Calculated properties

We ran LAK on r2SCAN geometries on a Ga atom (bonded to 5 O; 3.68 Å from the defect) at an O vacancy (charge 0; the missing O was bonded to 3 Ga; nearest metals Ga at 1.5 Å, Ga at 1.6 Å, Ga at 2.5 Å, Ga at 3.3 Å and Ga at 3.3 Å) in Ga₂O₃ in the amorphous phase (remark: such values missed their lab check; a learned potential made the glass) and found that its quadrupole coupling C_Q of ⁷¹Ga is -20.9 MHz.